Relaxed structures from a DFT study of CH3CHCH adsorbed on Al/Ru-terminated RuAl(110)

They can include metastable forms and reference structures, such as a clean host or a free molecule. Learned potentials proposed many of the starting structures, and made any amorphous part.

A slab (Al32C3H5Ru32), relaxed in rev-vdW-DF2 with the first 32 atoms held:
72
Lattice="10.3674 0 0 -3.4558 9.7744 0 0 0 25" pbc="T T F"
Ru 0.864 1.222 6
Al 3.456 1.222 6
Ru 6.048 1.222 6
Al 8.639 1.222 6
Al 0 3.665 6
Ru 2.592 3.665 6
Al 5.184 3.665 6
Ru 7.776 3.665 6
Ru -0.864 6.109 6
Al 1.728 6.109 6
Ru 4.32 6.109 6
Al 6.912 6.109 6
Al -1.728 8.553 6
Ru 0.864 8.553 6
Al 3.456 8.553 6
Ru 6.048 8.553 6
Al 0 0 8.116
Ru 2.592 0 8.116
Al 5.184 0 8.116
Ru 7.776 0 8.116
Ru -0.864 2.444 8.116
Al 1.728 2.444 8.116
Ru 4.32 2.444 8.116
Al 6.912 2.444 8.116
Al -1.728 4.887 8.116
Ru 0.864 4.887 8.116
Al 3.456 4.887 8.116
Ru 6.048 4.887 8.116
Ru -2.592 7.331 8.116
Al 0 7.331 8.116
Ru 2.592 7.331 8.116
Al 5.184 7.331 8.116
Ru 0.874 1.216 10.212
Ru 6.055 1.214 10.214
Al 8.647 1.229 10.217
Al -0.006 3.665 10.2
Ru 2.6 3.662 10.215
Al 5.187 3.652 10.195
Ru 7.771 3.672 10.214
Ru -0.853 6.109 10.215
Al 1.738 6.112 10.216
Ru 4.329 6.101 10.211
Al 6.92 6.117 10.227
Al -1.735 8.537 10.179
Al 3.46 8.539 10.194
Ru 0.855 8.561 10.223
Ru 6.045 8.555 10.209
Al 3.458 1.223 10.26
Al 5.205 0.001 12.289
Al 10.332 0.042 12.347
Al 6.917 2.421 12.336
Ru -0.866 2.477 12.305
Al 1.695 2.469 12.277
Ru 6 4.844 12.291
Ru 0.822 4.89 12.29
Ru 2.633 7.346 12.297
Al 5.242 7.304 12.34
Ru -2.542 7.414 12.314
Ru 4.312 9.742 12.289
Ru 4.288 2.454 12.448
Al 3.41 4.901 12.361
Al 8.579 4.928 12.352
Al 0.047 7.327 12.352
Ru -0.896 9.761 12.419
C 3.832 0.819 13.836
H 4.611 0.211 14.359
C 3.605 2.064 14.519
H 2.561 2.372 14.666
H 5.55 2.2 15.47
C 4.51 2.509 15.645
H 4.495 3.603 15.757
H 4.173 2.07 16.602

A slab (Al32C3H5Ru32), relaxed in rev-vdW-DF2 with the first 32 atoms held:
72
Lattice="10.3674 0 0 -3.4558 9.7744 0 0 0 25" pbc="T T F"
Ru 0.864 1.222 6
Al 3.456 1.222 6
Ru 6.048 1.222 6
Al 8.639 1.222 6
Al 0 3.665 6
Ru 2.592 3.665 6
Al 5.184 3.665 6
Ru 7.776 3.665 6
Ru -0.864 6.109 6
Al 1.728 6.109 6
Ru 4.32 6.109 6
Al 6.912 6.109 6
Al -1.728 8.553 6
Ru 0.864 8.553 6
Al 3.456 8.553 6
Ru 6.048 8.553 6
Al 0 0 8.116
Ru 2.592 0 8.116
Al 5.184 0 8.116
Ru 7.776 0 8.116
Ru -0.864 2.444 8.116
Al 1.728 2.444 8.116
Ru 4.32 2.444 8.116
Al 6.912 2.444 8.116
Al -1.728 4.887 8.116
Ru 0.864 4.887 8.116
Al 3.456 4.887 8.116
Ru 6.048 4.887 8.116
Ru -2.592 7.331 8.116
Al 0 7.331 8.116
Ru 2.592 7.331 8.116
Al 5.184 7.331 8.116
Ru 0.864 1.224 10.221
Al 3.451 1.213 10.234
Ru 6.037 1.221 10.223
Al 8.637 1.218 10.22
Al -0.01 3.675 10.194
Ru 2.593 3.653 10.224
Al 5.182 3.664 10.208
Ru 7.774 3.667 10.209
Ru -0.869 6.115 10.209
Al 1.726 6.104 10.22
Ru 4.32 6.109 10.209
Al 6.908 6.104 10.226
Al 3.469 8.548 10.193
Al -1.719 8.564 10.174
Ru 0.867 8.551 10.22
Ru 6.056 8.551 10.208
Al 6.953 2.377 12.332
Ru -0.883 2.509 12.295
Al 1.675 2.475 12.296
Ru 5.991 4.807 12.346
Ru 0.798 4.88 12.297
Al 3.382 4.896 12.336
Ru 2.66 7.336 12.294
Al 5.274 7.277 12.349
Ru -2.523 7.424 12.279
Al 1.764 9.741 12.291
Ru 4.333 9.71 12.298
Al 10.337 0.065 12.355
Al 8.557 4.951 12.354
Al 0.073 7.318 12.356
Ru -0.866 9.757 12.429
Ru 4.321 2.433 12.466
H 5.314 3.506 13.479
C 2.848 1.6 13.82
C 3.994 0.806 13.87
H 2.337 1.943 14.73
H 2.094 9.519 14.994
C 4.642 0.345 15.159
H 0.474 9.506 15.734
H 4.922 1.224 15.763

A slab (Al32C3H5Ru32), relaxed in rev-vdW-DF2 with the first 32 atoms held:
72
Lattice="10.3674 0 0 -3.4558 9.7744 0 0 0 25" pbc="T T F"
Ru 0.864 1.222 6
Al 3.456 1.222 6
Ru 6.048 1.222 6
Al 8.639 1.222 6
Al 0 3.665 6
Ru 2.592 3.665 6
Al 5.184 3.665 6
Ru 7.776 3.665 6
Ru -0.864 6.109 6
Al 1.728 6.109 6
Ru 4.32 6.109 6
Al 6.912 6.109 6
Al -1.728 8.553 6
Ru 0.864 8.553 6
Al 3.456 8.553 6
Ru 6.048 8.553 6
Al 0 0 8.116
Ru 2.592 0 8.116
Al 5.184 0 8.116
Ru 7.776 0 8.116
Ru -0.864 2.444 8.116
Al 1.728 2.444 8.116
Ru 4.32 2.444 8.116
Al 6.912 2.444 8.116
Al -1.728 4.887 8.116
Ru 0.864 4.887 8.116
Al 3.456 4.887 8.116
Ru 6.048 4.887 8.116
Ru -2.592 7.331 8.116
Al 0 7.331 8.116
Ru 2.592 7.331 8.116
Al 5.184 7.331 8.116
Ru 0.857 1.227 10.223
Al 3.46 1.212 10.214
Ru 6.059 1.214 10.22
Al 0.009 3.673 10.179
Ru 2.594 3.655 10.215
Al 5.181 3.669 10.199
Ru 7.782 3.661 10.21
Ru -0.864 6.109 10.208
Al 1.725 6.098 10.227
Ru 4.314 6.111 10.215
Al 6.91 6.104 10.214
Ru 0.875 8.545 10.211
Al -1.714 8.55 10.194
Al 3.469 8.554 10.204
Ru 6.055 8.55 10.211
Al 8.644 1.225 10.26
Ru 4.302 2.478 12.289
Al 6.88 2.478 12.277
Ru 0.799 4.805 12.311
Ru 6.009 4.891 12.298
Al 8.586 4.906 12.344
Ru -2.566 7.345 12.289
Al 0.044 7.279 12.342
Al 5.2 7.348 12.339
Ru 2.611 7.381 12.297
Al -3.443 9.75 12.28
Ru -0.856 9.726 12.293
Al 5.16 0.03 12.365
Al 1.746 2.395 12.352
Ru -0.867 2.486 12.428
Al 3.395 4.925 12.354
Ru 7.752 0.045 12.456
C 9.187 0.973 13.825
H 10.064 0.432 14.273
C 7.976 0.65 14.55
H 7.092 2.644 14.74
H 4.598 9.503 15.148
C 7.105 1.666 15.252
H 6.066 1.32 15.354
H 7.503 1.847 16.268

A slab (Al32C3H5Ru32), relaxed in rev-vdW-DF2 with the first 32 atoms held:
72
Lattice="10.3674 0 0 -3.4558 9.7744 0 0 0 25" pbc="T T F"
Ru 0.864 1.222 6
Al 3.456 1.222 6
Ru 6.048 1.222 6
Al 8.639 1.222 6
Al 0 3.665 6
Ru 2.592 3.665 6
Al 5.184 3.665 6
Ru 7.776 3.665 6
Ru -0.864 6.109 6
Al 1.728 6.109 6
Ru 4.32 6.109 6
Al 6.912 6.109 6
Al -1.728 8.553 6
Ru 0.864 8.553 6
Al 3.456 8.553 6
Ru 6.048 8.553 6
Al 0 0 8.116
Ru 2.592 0 8.116
Al 5.184 0 8.116
Ru 7.776 0 8.116
Ru -0.864 2.444 8.116
Al 1.728 2.444 8.116
Ru 4.32 2.444 8.116
Al 6.912 2.444 8.116
Al -1.728 4.887 8.116
Ru 0.864 4.887 8.116
Al 3.456 4.887 8.116
Ru 6.048 4.887 8.116
Ru -2.592 7.331 8.116
Al 0 7.331 8.116
Ru 2.592 7.331 8.116
Al 5.184 7.331 8.116
Ru 0.847 1.232 10.236
Al 3.457 1.226 10.199
Ru 6.058 1.207 10.211
Al 8.636 1.226 10.22
Al 0.005 3.682 10.213
Ru 2.596 3.67 10.202
Al 5.188 3.663 10.212
Ru 7.793 3.664 10.211
Ru -0.869 6.116 10.209
Al 1.722 6.111 10.22
Ru 4.313 6.105 10.204
Al 6.903 6.105 10.199
Al 3.446 8.542 10.21
Al -1.73 8.558 10.219
Ru 0.86 8.552 10.208
Ru 6.033 8.558 10.239
Ru 2.662 0.012 12.3
Ru 4.297 2.431 12.297
Al 1.722 2.464 12.315
Al 6.861 2.48 12.284
Ru 0.873 4.893 12.306
Al 3.464 4.882 12.349
Ru 6.058 4.906 12.3
Al 0.011 7.33 12.344
Ru 2.595 7.322 12.305
Al 5.168 7.319 12.33
Ru 7.797 7.259 12.294
Ru 7.811 0.037 12.387
Ru 9.492 2.417 12.422
Al -1.705 4.835 12.358
Al -3.338 9.682 12.353
Al 1.791 9.773 12.35
C 9.082 0.865 13.734
H 8.068 0.256 14.139
C 9.572 1.881 14.603
H 1.255 1.19 14.839
H 8.799 2.449 15.143
C 0.492 1.772 15.384
H 0.911 2.765 15.604
H 0.311 1.263 16.347

A slab (Al32C3H5Ru32), relaxed in rev-vdW-DF2 with the first 32 atoms held:
72
Lattice="10.3674 0 0 -3.4558 9.7744 0 0 0 25" pbc="T T F"
Ru 0.864 1.222 6
Al 3.456 1.222 6
Ru 6.048 1.222 6
Al 8.639 1.222 6
Al 0 3.665 6
Ru 2.592 3.665 6
Al 5.184 3.665 6
Ru 7.776 3.665 6
Ru -0.864 6.109 6
Al 1.728 6.109 6
Ru 4.32 6.109 6
Al 6.912 6.109 6
Al -1.728 8.553 6
Ru 0.864 8.553 6
Al 3.456 8.553 6
Ru 6.048 8.553 6
Al 0 0 8.116
Ru 2.592 0 8.116
Al 5.184 0 8.116
Ru 7.776 0 8.116
Ru -0.864 2.444 8.116
Al 1.728 2.444 8.116
Ru 4.32 2.444 8.116
Al 6.912 2.444 8.116
Al -1.728 4.887 8.116
Ru 0.864 4.887 8.116
Al 3.456 4.887 8.116
Ru 6.048 4.887 8.116
Ru -2.592 7.331 8.116
Al 0 7.331 8.116
Ru 2.592 7.331 8.116
Al 5.184 7.331 8.116
Ru 0.858 1.217 10.217
Al 3.451 1.224 10.209
Ru 6.045 1.223 10.208
Al 8.629 1.212 10.241
Al -0.001 3.661 10.213
Ru 2.589 3.669 10.215
Al 5.179 3.671 10.209
Ru 7.779 3.655 10.215
Ru -0.857 6.107 10.208
Al 1.734 6.114 10.226
Ru 4.326 6.112 10.209
Al 6.917 6.104 10.211
Al -1.718 8.549 10.204
Al 3.458 8.549 10.185
Ru 0.866 8.553 10.203
Ru 6.05 8.557 10.228
Al 5.174 0.045 12.339
Al 1.695 2.425 12.337
Ru 4.283 2.468 12.297
Al 6.844 2.467 12.308
Ru 0.857 4.875 12.297
Ru 6.034 4.897 12.301
Ru -2.537 7.305 12.295
Al 0.058 7.315 12.342
Al 5.225 7.326 12.328
Ru 2.64 7.409 12.298
Al -3.377 9.726 12.326
Ru -0.83 9.752 12.298
Ru 7.762 0.007 12.415
Ru 9.438 2.431 12.372
Al 3.432 4.93 12.354
Al 8.634 4.868 12.356
C 9.109 0.799 13.787
H 9.164 1.98 14.096
C 9.763 0.116 14.799
H 6.106 8.82 14.92
H 0.424 1.817 15.646
C 0.26 0.748 15.844
H 1.242 0.248 15.889
H -0.198 0.637 16.842
